Calculated properties

With r²SCAN+rVV10, we obtain for La3As2Se (space group P-3m1) a permittivity at 633 nm (ε1) of 9.4 and a permittivity at 633 nm (ε2) of 3.4.
With DFT (r2SCAN), we obtain for Mo2Ga2C (space group P6_3/mmc) a permittivity at 633 nm (ε1) of 13 and a permittivity at 633 nm (ε2) of 26.
Calculations on BaAuIn2 (space group Cmcm) with DFT (r2SCAN) yield a permittivity at 633 nm (ε1) of 0.18 and a permittivity at 633 nm (ε2) of 19.
Calculations on Sc6GaSb2 (space group P-62m) with DFT (r2SCAN) yield a permittivity at 633 nm (ε1) of 1.3 and a permittivity at 633 nm (ε2) of 19.